Calculated properties

- cubic SrTiO3 (Pm-3m) with H/(H+O) = 1.23% (6.2×10²⁰ cm⁻³), periodically repeated neutral dopants, lattice constants fixed at the undoped r2SCAN values, no SOC: TASK on r²SCAN geometries (remark: the same calculation in HSE06 missed its lab check) Fermi level with the valence band maximum set to zero 2.908 eV, optical effective mass of electrons m*_opt 0.778 m_0, unscreened plasma frequency 1.05 eV
- vacuum-separated Hf0.5Zr0.5O2 (011) slab containing 12 cation planes and constructed from the antipolar orthorhombic structure (space group Pbca), pristine surface, alternating planes of hafnium and zirconium, indexed using lattice parameters 10.0, 5.2 and 5.1 Å: r²SCAN+rVV10 (remark: not checked against measurements) surface energy γ (mean of both faces) 2.07 J m-2, E_rel (reference: bulk monoclinic P21/c) 413.9 meV per cation, bulk energy of the parent phase with respect to monoclinic P21/c bulk 21.6 meV per cation, magnitude of the vacuum-level offset between the two faces 0.13 eV
- oxidative addition reaction RhH(CO)3 + HF → RhH2F(CO)3 in the gas phase: transition-state theory with Eckart tunneling on CCSD(T)//ωB97X-D3(BJ) (remark: the same calculation in ωB97M-V missed its lab check on rates; may be far slower at low pressure; its basis overbinds saddles with such heavy atoms, so the barrier is probably too low) log10 k_HPL at 100 °C (k in cm³/molecule/s) -32.8, log10 k_HPL at 200 °C (k in cm³/molecule/s) -28.7, log10 k_HPL at 300 °C (k in cm³/molecule/s) -25.9, log10 k_HPL at 400 °C (k in cm³/molecule/s) -24.0
- AlCpCl adsorbed on Al/Ru-terminated RuAl(110): rev-vdW-DF2 (remark: an adsorbate's ring lies on the surface, and has nearly left its metal; some starts fell apart, so it may be short-lived) smallest bond length between Al of the adsorbate and Ru of the surface 2.51 Å, shortest bond between an Al atom of the adsorbate and an Al atom of the surface 2.61 Å, smallest bond length between C of the adsorbate and Ru of the surface 2.23 Å, smallest bond length between C of the adsorbate and Al of the surface 2.37 Å, longest intra-adsorbate C-C bond length 1.52 Å, intramolecular Al–C bond length of the adsorbed species 2.16 Å